DFT results

Task: estimate the r2SCAN result for NiGa2Al6 (Immm).
Answer: shear modulus μ 38.3 GPa, Young modulus 100 GPa, transverse contraction ratio 0.31, density 3.88 g/cm^3, modulus of hydrostatic compression 87.3 GPa and universal anisotropy index A^U 1.0

Q: What does r2SCAN+rVV10 shifted to the HSE06 gap give for TlAuS (Pmma)?
A: The long-wavelength refractive index is 3.25, the electronic part of the relative permittivity (εel) is 10.6, the 589 nm refractive index is 3.93, the Δn (long-wavelength limit) is 0.131, the Δn(589 nm) is 0.487 and the direct absorption onset at α = 1 μm⁻¹ is 1.26 eV.

Task: estimate the r2SCAN result for La2CoSi3 (Fmmm).
Answer: La 5d PDOS per atom integrated over occupied states 2.2, band center ε_5d − EF of occupied La states -2.37 eV, La 4f PDOS per atom integrated over occupied states 0.2, band center ε_4f − EF of occupied La states -1.66 eV, Co 3d PDOS per atom integrated over occupied states 7.9 and band center ε_3d − EF of occupied Co states -1.85 eV

Task: estimate the r2SCAN+rVV10 result for C27H18Br2 (C2).
Answer: shortest C–H distance 1.08 angstrom, minimum C–C interatomic distance 1.31 angstrom and shortest C–Br distance 1.90 angstrom

Q: What does r2SCAN give for Y3BiO6 (R-3)?
A: The Y 4d PDOS per atom integrated over occupied states is 1.2, the band center ε_4d − E_VBM of occupied Y states is -3.44 eV, the Bi 6s PDOS per atom integrated over occupied states is 1.8, the band center ε_6s − E_VBM of occupied Bi states is -8.11 eV, the Bi 6p PDOS per atom integrated over occupied states is 1.3 and the band center ε_6p − E_VBM of occupied Bi states is -4.43 eV.

Q: What does r2SCAN give for Ag4Zn2Ga5 (C2/m)?
A: The hyperbolic spectral bandwidth Δ(ħω) is 0.00 eV and the mean interband ε″ (800–2500 nm) is 66.

Q: What does r2SCAN give for MgAg4Au (C2/m)?
A: The main component Vzz of the EFG tensor at Mg is -0.25 ×10²¹ V/m², the ηQ(Mg) is 0.70, the abs(CQ) for Mg is 1.22 MHz and the highest zero-field quadrupole resonance frequency of the Mg nuclei is 0.338 MHz.

Q: What does r2SCAN shifted to the HSE06 gap give for BaSn2F10 (C2/c)?
A: The refractive index approximately perpendicular to (001) at a wavelength of 589 nm is 1.50, the refractive index along the b axis at 589 nm is 1.50 and the index of refraction at 5° to the a-axis for a wavelength of 589 nm is 1.52.